Simulation summary

When a CuFeSb(100) slab (P4/nmm, No. 129) (9.6 Å slab) is calculated with DFT-HSE06, the magnetic moment per atom is 1.0 Bohr magnetons per atom.

We ran DFT-PBEsol on As₅Sc₆Se (C2/m, No. 12) and found that its B0 is 93 GPa.

When Sb substituting for Se (next to 3 Pt) in Sn3PtS6Se2 (P3m1) (1 in 6) is calculated with rVV10 (remark: doubtful), the net spin magnetic moment per cell is 0.233 Bohr magnetons and the maximum spin magnetic moment on a single atom is 0.028 Bohr magnetons.

We ran DFT-r2SCAN on the (100) surface of LuB2C (Pbam) (13.3 Å film) and found that its near-Fermi-level density of states (DOS, window half-width ≈ 0.2 eV) is 0.179 states/eV per atom.

We ran DFT-HSE06 on Mo substituting for Nb (next to 2 C and 4 N) in TiNb3C2N2 (I4/mmm) (1 in 12) and found that its substitution energy E_sub is 1.9 eV.

We ran PET-OMAD-S (machine-learned potential) on the (100) surface of Sr2In3 (Fdd2) (8.5 Å film) and found that its surface energy per unit area is 0.6 J m⁻².

We ran mBEEF on a CGeSi₈(112̄0) slab (R3m, No. 160) (7.4 Å slab) and found that its E_vac − EF is 5.3 eV.

When a neutral P-on-Ga antisite (site 4 of 4) in Ga4AlP2As3 (Imm2) (50-atom cell) is calculated with DFT-HSE06, the computed largest energy gap near the Fermi level is 0.743 eV and the computed HOMO-LUMO gap is 0.685 eV.